{"compound": "CaAu2Se2", "space_group": "P-3m1", "method": "DFT-LDA", "Hill shear modulus [GPa]": 9.86, "Hill-averaged Young's modulus [GPa]": 28.05, "elastic modulus C11 [GPa]": 138.9, "elastic modulus C12 [GPa]": 99.45, "elastic modulus C13 [GPa]": 33.63, "elastic modulus C33 [GPa]": 50.19}
{"compound": "Ti6MoWCo4", "space_group": "I4/mmm", "method": "SevenNet-0 (machine-learned potential)", "Hill shear modulus [GPa]": 14.25, "Hill-averaged Young's modulus [GPa]": 41.61, "maximum zone-centre vibrational frequency of the computational cell [1/cm]": 230.6, "excess enthalpy over a mechanical mixture of P4/mmm Ti₃WCo₂ and P4/mmm Ti₃MoCo₂ [meV per atom]": -4.051, "ν_VRH": 0.460, "polycrystalline longitudinal sound velocity [km s⁻¹]": 4.925}
{"compound": "YHOSe", "space_group": "P21/m", "method": "MACE-MPA-0 (machine-learned potential)", "Hill shear modulus [GPa]": 26.65, "Hill-averaged Young's modulus [GPa]": 69.23, "ν_VRH": 0.299, "polycrystalline longitudinal sound velocity [km s⁻¹]": 4.561, "polycrystalline transverse sound velocity [km s⁻¹]": 2.443, "Debye temperature (elastic) [K]": 314.7}
{"compound": "BaAgBiSeS₂", "space_group": "Pm", "method": "MACE-MPA-0+D3(BJ) (machine-learned potential)", "Hill shear modulus [GPa]": 19.70, "Hill-averaged Young's modulus [GPa]": 51.25, "maximum zone-centre vibrational frequency of the computational cell [1/cm]": 243.2, "excess enthalpy over a mechanical mixture of P21/m BaAgBiSe₃ and P21/m BaAgBiS₃ [meV per atom]": 12.31, "ν_VRH": 0.301, "polycrystalline longitudinal sound velocity [km s⁻¹]": 3.350}
{"compound": "Re-Fe-Pd compound ReFePd", "space_group": "P3m1", "method": "PET-OMat-S (machine-learned potential)", "remark": "not the ground state", "Hill shear modulus [GPa]": 108.0, "Hill-averaged Young's modulus [GPa]": 271.7, "elastic modulus C11 [GPa]": 337.0, "elastic modulus C12 [GPa]": 95.24, "elastic modulus C13 [GPa]": 101.3, "elastic modulus C33 [GPa]": 418.1}
{"compound": "YZnIn2", "space_group": "P4/mmm", "method": "PET-OMat-S (machine-learned potential)", "Hill shear modulus [GPa]": 28.70, "Hill-averaged Young's modulus [GPa]": 73.06, "elastic modulus C11 [GPa]": 82.11, "elastic modulus C12 [GPa]": 40.88, "elastic modulus C13 [GPa]": 36.31, "elastic modulus C33 [GPa]": 90.87}
{"compound": "ZrNbSi₂Sb₂", "space_group": "P4mm", "method": "PET-OMat-S (machine-learned potential)", "Hill shear modulus [GPa]": 81.23, "Hill-averaged Young's modulus [GPa]": 196.9, "elastic modulus C11 [GPa]": 189.2, "elastic modulus C12 [GPa]": 70.16, "elastic modulus C13 [GPa]": 72.39, "elastic modulus C33 [GPa]": 219.3}
{"compound": "Pb2MgSnTe4", "space_group": "P2/m", "method": "DFT (PBEsol)", "Hill shear modulus [GPa]": 25.37, "Hill-averaged Young's modulus [GPa]": 64.33, "ν_VRH": 0.268, "polycrystalline longitudinal sound velocity [km s⁻¹]": 3.344, "polycrystalline transverse sound velocity [km s⁻¹]": 1.883, "Debye temperature (elastic) [K]": 198.6}
{"compound": "MoSiGe", "space_group": "P3₂12", "method": "DFT-LDA", "Hill shear modulus [GPa]": 139.0, "Hill-averaged Young's modulus [GPa]": 340.1, "maximum zone-centre vibrational frequency of the computational cell [1/cm]": 361.3, "ν_VRH": 0.224, "polycrystalline longitudinal sound velocity [km s⁻¹]": 7.025, "polycrystalline transverse sound velocity [km s⁻¹]": 4.192}
{"compound": "Ca₂N₂F", "space_group": "C2/c", "method": "PET-MAD-S 1.6 (machine-learned potential)", "Hill shear modulus [GPa]": 36.42, "Hill-averaged Young's modulus [GPa]": 92.61, "ν_VRH": 0.271, "polycrystalline longitudinal sound velocity [km s⁻¹]": 6.365, "polycrystalline transverse sound velocity [km s⁻¹]": 3.566, "Debye temperature (elastic) [K]": 481.9}
{"compound": "silver mercury aluminum sulfide AgHg₂AlS₄", "space_group": "I4̄2m", "method": "PET-OMat-S+D3(BJ) (machine-learned potential)", "Hill shear modulus [GPa]": 16.18, "Hill-averaged Young's modulus [GPa]": 44.66, "elastic modulus C11 [GPa]": 77.27, "elastic modulus C12 [GPa]": 57.73, "elastic modulus C13 [GPa]": 55.37, "elastic modulus C33 [GPa]": 70.18}
{"compound": "La3Cu", "space_group": "P4/mmm", "method": "PET-OMat-S (machine-learned potential)", "Hill shear modulus [GPa]": 17.33, "Hill-averaged Young's modulus [GPa]": 43.76, "elastic modulus C11 [GPa]": 59.05, "elastic modulus C12 [GPa]": 17.78, "elastic modulus C13 [GPa]": 21.44, "elastic modulus C33 [GPa]": 40.56}